Simulation summary

PtAu2Ga6 (Immm) by DFT-r2SCAN -> elastic constant (C44) 25.4 GPa, elastic constant (C55) 11.8 GPa, elastic constant (C66) 27.6 GPa
ScRhIr2B2 (Cmmm) by DFT-r2SCAN -> elastic constant (C44) 137 GPa, elastic constant (C55) 145 GPa, elastic constant (C66) 131 GPa
Gd3Si2S8Br (C2/c) by DFT-r2SCAN -> elastic constant (C46) 3.1 GPa
Au4In2BiSb (I4/mmm) by DFT-r2SCAN -> elastic constant (C11) 141 GPa, elastic constant (C12) 39.9 GPa, elastic constant (C13) 46.6 GPa, elastic constant (C33) 143 GPa, elastic constant (C44) 2.8 GPa, elastic constant (C66) 0.7 GPa